* clean Si(100)-p(2×2) with buckled dimers vs. amorphous SiO$_2$ with 4.1 OH/nm², initial uptake of PH3 with no inhibitor, precursor at 10 Pa: transition-state theory on HSE06-D3(BJ)//r²SCAN+rVV10 (no better than guessing on published processes) (remark: r2SCAN+rVV10 missed its lab check on sticking probabilities; first steps on ideal surfaces, not a film's selectivity; one patch of a glass that a learned potential made; the limits are for a further step that takes 1 s or no time; the slab has a lower form; this approach missed its lab check on selectivity; uptake on bare Si may be too low) log10(uptake rate on bare Si / uptake rate on SiO$_2$) at 400 °C (lower bound) 16.8, log10(uptake rate on bare Si / uptake rate on SiO$_2$) at 500 °C (lower bound) 13.4, log10(uptake rate on bare Si / uptake rate on SiO$_2$) at 600 °C (lower bound) 10.3, upper bound on log10 of the ratio of the uptake rate on bare Si to that on SiO$_2$ at 400 °C 20.9, upper bound on log10 of the ratio of the uptake rate on bare Si to that on SiO$_2$ at 500 °C 19.8, upper bound on log10 of the ratio of the uptake rate on bare Si to that on SiO$_2$ at 600 °C 17.9